Relaxed structures from a DFT study of CH2OH adsorbed on Rh(111) precovered with 11.9 O per nm²

They can include metastable forms and reference structures, such as a clean host or a free molecule. Learned potentials proposed many of the starting structures, and made any amorphous part.

A slab (CH3O13Rh64), relaxed in rev-vdW-DF2 with the first 32 atoms held:
81
Lattice="10.7803 0 0 -5.3901 9.336 0 0 0 22.5" pbc="T T F"
Rh 0 1.556 6
Rh 2.695 1.556 6
Rh 5.39 1.556 6
Rh 8.085 1.556 6
Rh -1.347 3.89 6
Rh 1.347 3.89 6
Rh 4.043 3.89 6
Rh 6.738 3.89 6
Rh -2.695 6.224 6
Rh 0 6.224 6
Rh 2.695 6.224 6
Rh 5.39 6.224 6
Rh -4.043 8.558 6
Rh -1.348 8.558 6
Rh 1.348 8.558 6
Rh 4.043 8.558 6
Rh 1.347 0.778 8.2
Rh 4.043 0.778 8.2
Rh 6.738 0.778 8.2
Rh 9.433 0.778 8.2
Rh 0 3.112 8.2
Rh 2.695 3.112 8.2
Rh 5.39 3.112 8.2
Rh 8.085 3.112 8.2
Rh -1.347 5.446 8.2
Rh 1.347 5.446 8.2
Rh 4.043 5.446 8.2
Rh 6.738 5.446 8.2
Rh -2.695 7.78 8.2
Rh 0 7.78 8.2
Rh 2.695 7.78 8.2
Rh 5.39 7.78 8.2
Rh -1.346 2.334 10.34
Rh -2.695 4.668 10.344
Rh 0.001 4.666 10.339
Rh 2.701 0 10.383
Rh 5.387 0.002 10.383
Rh 8.091 0 10.373
Rh 1.361 2.328 10.384
Rh 4.045 2.328 10.387
Rh 6.732 2.329 10.382
Rh 2.695 4.67 10.372
Rh 5.389 4.672 10.372
Rh -1.345 7.007 10.381
Rh 1.352 6.998 10.372
Rh 4.042 7 10.426
Rh 6.732 7 10.37
Rh 5.389 9.332 10.369
Rh -0.032 1.59 12.563
Rh 8.103 1.609 12.573
Rh -1.357 3.894 12.638
Rh 1.284 3.895 12.573
Rh 4.033 3.882 12.578
Rh 6.778 3.895 12.574
Rh -2.678 6.183 12.585
Rh -0.034 6.188 12.559
Rh -4.039 8.565 12.577
Rh 1.33 8.571 12.571
Rh 2.635 1.594 12.815
Rh 5.418 1.59 12.809
Rh 2.66 6.213 12.826
Rh 5.417 6.207 12.818
Rh -1.361 8.538 12.781
Rh 4.028 8.587 12.816
O 9.426 0.919 13.879
O 1.19 2.421 13.888
O 6.861 2.413 13.885
O 4.03 2.45 13.928
O 4.037 5.326 13.925
O 1.208 5.373 13.9
O 6.858 5.373 13.895
O -1.35 6.886 13.854
O 2.576 7.847 13.925
O 5.488 7.845 13.921
O -2.798 9.287 13.919
O 0.085 9.285 13.911
C -1.387 3.754 14.827
H -0.734 2.876 14.937
H 8.334 3.578 15.043
H 0.007 4.967 15.38
O -0.966 4.858 15.48

A slab (CH3O13Rh64), relaxed in rev-vdW-DF2 with the first 32 atoms held:
81
Lattice="10.7803 0 0 -5.3901 9.336 0 0 0 22.5" pbc="T T F"
Rh 0 1.556 6
Rh 2.695 1.556 6
Rh 5.39 1.556 6
Rh 8.085 1.556 6
Rh -1.347 3.89 6
Rh 1.347 3.89 6
Rh 4.043 3.89 6
Rh 6.738 3.89 6
Rh -2.695 6.224 6
Rh 0 6.224 6
Rh 2.695 6.224 6
Rh 5.39 6.224 6
Rh -4.043 8.558 6
Rh -1.348 8.558 6
Rh 1.348 8.558 6
Rh 4.043 8.558 6
Rh 1.347 0.778 8.2
Rh 4.043 0.778 8.2
Rh 6.738 0.778 8.2
Rh 9.433 0.778 8.2
Rh 0 3.112 8.2
Rh 2.695 3.112 8.2
Rh 5.39 3.112 8.2
Rh 8.085 3.112 8.2
Rh -1.347 5.446 8.2
Rh 1.347 5.446 8.2
Rh 4.043 5.446 8.2
Rh 6.738 5.446 8.2
Rh -2.695 7.78 8.2
Rh 0 7.78 8.2
Rh 2.695 7.78 8.2
Rh 5.39 7.78 8.2
Rh 6.723 6.993 10.35
Rh 2.684 0.003 10.372
Rh 5.392 0 10.374
Rh 8.093 0.002 10.386
Rh 1.349 2.329 10.369
Rh 4.048 2.34 10.371
Rh 6.734 2.337 10.376
Rh 9.435 2.321 10.357
Rh -2.698 4.673 10.372
Rh 0.005 4.658 10.358
Rh 2.706 4.67 10.377
Rh 5.391 4.663 10.422
Rh -1.346 6.994 10.374
Rh 1.356 7.005 10.364
Rh 4.04 6.988 10.388
Rh 5.388 9.328 10.377
Rh -1.306 3.877 12.524
Rh 2.612 1.542 12.587
Rh 8.174 1.568 12.615
Rh 1.251 3.851 12.573
Rh -2.672 6.224 12.625
Rh -0.074 6.152 12.59
Rh -4.074 8.618 12.602
Rh -1.374 8.561 12.647
Rh 4.052 8.625 12.606
Rh -0.008 1.561 12.652
Rh 5.39 1.571 12.733
Rh 1.347 8.55 12.695
Rh 3.997 3.881 12.785
Rh 6.792 3.892 12.767
Rh 2.653 6.204 12.796
Rh 5.394 6.265 12.835
O 3.935 0.781 13.834
O 6.838 0.805 13.846
O -0.051 7.695 13.812
O -2.738 7.802 13.821
O 2.508 3.036 13.869
O 5.403 3.105 13.916
O 8.298 3.114 13.871
O 1.173 5.339 13.871
O 6.86 5.473 13.917
O 2.738 7.861 13.868
O 5.386 7.961 13.891
O 4.014 5.44 13.961
C 0.002 1.512 14.83
H 0.827 0.809 15.015
H 9.789 1.122 15.079
H 1.11 3.011 15.307
O 0.165 2.747 15.375

A slab (CH3O13Rh64), relaxed in rev-vdW-DF2 with the first 32 atoms held:
81
Lattice="10.7803 0 0 -5.3901 9.336 0 0 0 22.5" pbc="T T F"
Rh 0 1.556 6
Rh 2.695 1.556 6
Rh 5.39 1.556 6
Rh 8.085 1.556 6
Rh -1.347 3.89 6
Rh 1.347 3.89 6
Rh 4.043 3.89 6
Rh 6.738 3.89 6
Rh -2.695 6.224 6
Rh 0 6.224 6
Rh 2.695 6.224 6
Rh 5.39 6.224 6
Rh -4.043 8.558 6
Rh -1.348 8.558 6
Rh 1.348 8.558 6
Rh 4.043 8.558 6
Rh 1.347 0.778 8.2
Rh 4.043 0.778 8.2
Rh 6.738 0.778 8.2
Rh 9.433 0.778 8.2
Rh 0 3.112 8.2
Rh 2.695 3.112 8.2
Rh 5.39 3.112 8.2
Rh 8.085 3.112 8.2
Rh -1.347 5.446 8.2
Rh 1.347 5.446 8.2
Rh 4.043 5.446 8.2
Rh 6.738 5.446 8.2
Rh -2.695 7.78 8.2
Rh 0 7.78 8.2
Rh 2.695 7.78 8.2
Rh 5.39 7.78 8.2
Rh 0.009 -0.001 10.379
Rh 5.383 0.007 10.38
Rh 1.351 2.327 10.379
Rh 4.042 2.332 10.372
Rh 6.745 2.339 10.375
Rh 9.426 2.329 10.354
Rh -2.692 4.665 10.411
Rh -0.01 4.668 10.372
Rh 2.701 4.654 10.374
Rh 5.399 4.672 10.375
Rh -1.351 6.985 10.366
Rh 1.354 7.005 10.361
Rh 4.043 7 10.386
Rh 6.729 6.995 10.355
Rh -2.696 9.332 10.375
Rh 2.695 9.334 10.386
Rh 5.305 1.547 12.597
Rh 0.057 1.562 12.613
Rh 2.69 1.564 12.645
Rh 3.984 3.842 12.58
Rh 1.374 3.851 12.588
Rh -0.075 6.193 12.627
Rh -4.009 8.623 12.614
Rh -1.377 8.611 12.572
Rh -1.314 3.927 12.651
Rh -2.654 6.247 12.658
Rh 2.665 6.209 12.695
Rh 1.307 8.556 12.699
Rh 4.05 8.575 12.687
Rh 8.081 1.59 12.781
Rh 6.708 3.884 12.774
Rh 5.415 6.225 12.777
O 1.276 5.381 13.83
O -0.104 7.769 13.834
O 6.606 0.799 13.863
O 9.53 0.8 13.865
O 5.242 3.041 13.884
O 0.086 3.092 13.853
O 8.148 3.187 13.906
O 3.994 5.341 13.854
O 6.825 5.476 13.909
O 2.682 7.782 13.853
O -2.671 7.874 13.854
O 5.452 7.873 13.861
C 2.682 1.489 14.831
H 3.459 0.733 15.015
H 1.665 1.156 15.068
H 3.868 2.927 15.321
O 2.912 2.706 15.389

A slab (CH3O13Rh64), relaxed in rev-vdW-DF2 with the first 32 atoms held:
81
Lattice="10.7803 0 0 -5.3901 9.336 0 0 0 22.5" pbc="T T F"
Rh 0 1.556 6
Rh 2.695 1.556 6
Rh 5.39 1.556 6
Rh 8.085 1.556 6
Rh -1.347 3.89 6
Rh 1.347 3.89 6
Rh 4.043 3.89 6
Rh 6.738 3.89 6
Rh -2.695 6.224 6
Rh 0 6.224 6
Rh 2.695 6.224 6
Rh 5.39 6.224 6
Rh -4.043 8.558 6
Rh -1.348 8.558 6
Rh 1.348 8.558 6
Rh 4.043 8.558 6
Rh 1.347 0.778 8.2
Rh 4.043 0.778 8.2
Rh 6.738 0.778 8.2
Rh 9.433 0.778 8.2
Rh 0 3.112 8.2
Rh 2.695 3.112 8.2
Rh 5.39 3.112 8.2
Rh 8.085 3.112 8.2
Rh -1.347 5.446 8.2
Rh 1.347 5.446 8.2
Rh 4.043 5.446 8.2
Rh 6.738 5.446 8.2
Rh -2.695 7.78 8.2
Rh 0 7.78 8.2
Rh 2.695 7.78 8.2
Rh 5.39 7.78 8.2
Rh 0.014 0.005 10.367
Rh 5.389 0.005 10.363
Rh 8.084 0.005 10.376
Rh -1.345 2.35 10.351
Rh 1.348 2.338 10.38
Rh 4.03 2.338 10.353
Rh 6.749 2.336 10.37
Rh -0.009 4.675 10.39
Rh 2.702 4.66 10.384
Rh 5.4 4.671 10.376
Rh 8.084 4.668 10.426
Rh -1.352 6.991 10.376
Rh 1.345 6.993 10.364
Rh 4.045 7.001 10.374
Rh 6.738 6.993 10.372
Rh -2.694 9.335 10.368
Rh 5.339 1.53 12.513
Rh 0.051 1.548 12.605
Rh 8.056 1.536 12.624
Rh 2.685 1.564 12.647
Rh 3.994 3.803 12.594
Rh 1.386 3.856 12.616
Rh -4.025 8.636 12.585
Rh 4.04 8.581 12.648
Rh -1.357 8.659 12.588
Rh 1.301 8.659 12.59
Rh 2.669 6.233 12.695
Rh 5.391 6.218 12.731
Rh 6.694 3.839 12.781
Rh -1.333 3.864 12.827
Rh -2.698 6.267 12.791
Rh -0.013 6.275 12.793
O 9.459 0.804 13.823
O 4.005 5.341 13.832
O 2.63 7.867 13.813
O 5.43 7.871 13.831
O 5.265 2.914 13.896
O 0.146 3.023 13.885
O 8.037 2.991 13.92
O 1.378 5.376 13.87
O 6.709 5.438 13.921
O -2.688 7.971 13.861
O -0.021 7.99 13.877
O -1.348 5.47 13.958
C 2.69 1.505 14.83
H 3.471 0.752 15.009
H 1.673 1.17 15.066
H 3.879 2.931 15.333
O 2.92 2.719 15.394

A slab (O12Rh64), relaxed in rev-vdW-DF2 with the first 32 atoms held:
76
Lattice="10.7803 0 0 -5.3901 9.336 0 0 0 22.5" pbc="T T F"
Rh 0 1.556 6
Rh 2.695 1.556 6
Rh 5.39 1.556 6
Rh 8.085 1.556 6
Rh -1.347 3.89 6
Rh 1.347 3.89 6
Rh 4.043 3.89 6
Rh 6.738 3.89 6
Rh -2.695 6.224 6
Rh 0 6.224 6
Rh 2.695 6.224 6
Rh 5.39 6.224 6
Rh -4.043 8.558 6
Rh -1.348 8.558 6
Rh 1.348 8.558 6
Rh 4.043 8.558 6
Rh 1.347 0.778 8.2
Rh 4.043 0.778 8.2
Rh 6.738 0.778 8.2
Rh 9.433 0.778 8.2
Rh 0 3.112 8.2
Rh 2.695 3.112 8.2
Rh 5.39 3.112 8.2
Rh 8.085 3.112 8.2
Rh -1.347 5.446 8.2
Rh 1.347 5.446 8.2
Rh 4.043 5.446 8.2
Rh 6.738 5.446 8.2
Rh -2.695 7.78 8.2
Rh 0 7.78 8.2
Rh 2.695 7.78 8.2
Rh 5.39 7.78 8.2
Rh 9.425 2.325 10.343
Rh 8.088 -0.001 10.386
Rh 1.355 2.333 10.364
Rh 4.053 2.339 10.372
Rh 6.729 2.338 10.377
Rh -2.701 4.678 10.37
Rh 0.005 4.663 10.359
Rh 2.707 4.672 10.379
Rh 5.392 4.664 10.423
Rh -1.345 6.994 10.374
Rh 1.356 7.004 10.365
Rh 4.039 6.985 10.389
Rh 6.726 6.992 10.352
Rh -2.7 9.335 10.369
Rh 0.002 9.335 10.374
Rh 5.389 9.322 10.368
Rh -0.004 1.557 12.508
Rh -1.309 3.876 12.516
Rh 2.615 1.545 12.59
Rh 8.183 1.568 12.623
Rh 1.247 3.847 12.603
Rh -0.071 6.147 12.59
Rh -2.671 6.225 12.628
Rh -4.074 8.624 12.612
Rh -1.375 8.563 12.647
Rh 4.047 8.623 12.613
Rh 5.393 1.572 12.733
Rh 1.348 8.549 12.696
Rh 3.994 3.88 12.79
Rh 6.796 3.892 12.768
Rh 2.649 6.199 12.802
Rh 5.396 6.268 12.838
O 3.94 0.781 13.833
O 6.841 0.805 13.844
O -0.051 7.695 13.81
O -2.738 7.804 13.821
O 2.507 3.03 13.863
O 5.406 3.106 13.916
O 8.315 3.112 13.877
O 1.167 5.34 13.882
O 6.862 5.473 13.918
O 2.737 7.858 13.87
O 5.384 7.973 13.894
O 4.016 5.441 13.963
